Crystal  System  Method  Remark  Isotropic hyperfine constant a of ⁵⁵Mn [MHz]  ⁵⁵Mn dipolar HFC constant (A∥ − A_iso)/2 [MHz]
alpha-gallium(III) nitride  Sn(Ga)-Mn(Ga) pair, charge 0, spin 5/2, about C1 symmetry, nucleus: Mn with 4 N at 2.05 to 2.09 Å, part of the defect and with the most spin  HSE06  transition-metal guests' couplings missed their lab check; the orbital term is left out, and may be large  -106  -0.66